r2SCAN run on WSTe [#186], 2D sheet, layer number N = 1 (remark: doubtful) finished: electron affinity = 3.01 eV